Within r2SCAN+rVV10, Cs$_2$CdS$_2$ (cesium cadmium sulfide) (space group I4/mmm) is found to have a theoretical bandgap energy of 2.20 eV.